Simulation summary

[r²SCAN+U] FeO in #131: largest altermagnetic splitting = 1.97 eV, mean altermagnetic splitting = 0.636 eV, lead of the best altermagnetic order over the best other = 3.3 meV per magnetic atom
[r²SCAN+U] UMn2CdO6 in #73: volume = 13 Å³/atom
[r²SCAN] InYBa3Sb4 in #12: magnetic moment = 0.0 μB/atom
[r²SCAN+rVV10] HfAs in Fm-3m, no spin: volume = 19 Å³/atom
[r²SCAN] Hf2ZnCaN4 in #160: magnetic moment = 0.0 μB/atom
[r²SCAN] ZrScN in #156: volume = 16 Å³/atom
[r²SCAN] GaNi in #12: magnetic moment = 0.0 μB/atom
[r²SCANh] Mg3Sb2 in #142: calculated least direct gap = 1.96 eV, calculated band gap with spin-orbit coupling = 1.75 eV, density = 3.59 g/cm³, energy above competing phases = -129 meV/atom [expt.: Mg3Sb2 (P-3m1): band gap 0.82 eV (0 K); Mg3Sb2 (hexagonal, P-3m1): density 4 g/cm³]